With r²SCAN, we obtain for a (100)-oriented surface of Y$_3$GeTe$_2$ (space group #71) (film 4.2 angstroms in thickness) an E$_{vac}$ − E$_F$ of 3.20 eV.
With GGA-PBEsol, we obtain for a (110)-oriented surface of Heusler SnCo$_2$Ti (film 8.5 angstroms in thickness) an E$_{vac}$ − E$_F$ of 4.34 eV.
With GGA-PBEsol, we obtain for a (010)-oriented surface of Au$_2$CoLa$_5$ (space group #55) (film 18.6 angstroms in thickness) an E$_{vac}$ − E$_F$ of 2.78 eV.
With r²SCAN, we obtain for the (001) surface of Cr4AlTe8 (space group F-43m) (5.5 Å film) an E$_{vac}$ − E$_F$ of 5.27 eV.
With GGA-PBEsol, we obtain for a (10$\bar{1}$0)-oriented surface of InZr$_2$ (space group #194) (film 8.7 angstroms in thickness) an E$_{vac}$ − E$_F$ of 3.91 eV.
With GGA-PBEsol, we obtain for the (311) surface of WRh3 (space group Pm-3m) (10.4 Å film) an E$_{vac}$ − E$_F$ of 4.65 eV.
With HSE06, we obtain for a (11$\bar{2}$0)-oriented surface of NiCoRhIr (space group #160) (film 3.9 angstroms in thickness) (remark: doubtful) an E$_{vac}$ − E$_F$ of 4.40 eV.
Calculations on a (110)-oriented surface of Ga$_4$PdSc$_5$ (space group #123) (film 9.4 angstroms in thickness) with r²SCAN yield an E$_{vac}$ − E$_F$ of 3.82 eV.
Calculations on a (11$\bar{2}$0)-oriented surface of AlMoN$_2$ (space group #156) (film 7.5 angstroms in thickness) with HSE06 yield an E$_{vac}$ − E$_F$ of 3.63 eV.
With HSE06, we obtain for a (10$\bar{1}$1)-oriented surface of Sr$_4$S$_3$ (space group #166) (film 10.9 angstroms in thickness) an E$_{vac}$ − E$_F$ of 3.43 eV.
With LDA, we obtain for a (11$\bar{2}$0)-oriented surface of GaAuSc (space group #194) (film 8.8 angstroms in thickness) an E$_{vac}$ − E$_F$ of 4.41 eV.
Calculations on a (100)-oriented surface of MoNb$_6$ (space group #12) (film 10.2 angstroms in thickness) with LDA yield an E$_{vac}$ − E$_F$ of 3.74 eV.
Calculations on a (010)-oriented surface of Pd$_2$Ta (space group #71) (film 5.8 angstroms in thickness) with r2SCAN+SOC yield an E$_{vac}$ − E$_F$ of 4.41 eV.
Calculations on a (110)-oriented surface of FeSc$_2$Mg (space group #123) (film 11.0 angstroms in thickness) with HSE06 yield an E$_{vac}$ − E$_F$ of 3.48 eV.
With r2SCAN+SOC, we obtain for the (010) surface of PdAu2Sn4 (space group C2/m) (6.3 Å film) an E$_{vac}$ − E$_F$ of 4.45 eV.
With optB88-vdW, we obtain for a (100) film of Pt$_2$MgCa$_2$ (approximately 9 Å thick) an E$_{vac}$ − E$_F$ of 2.69 eV.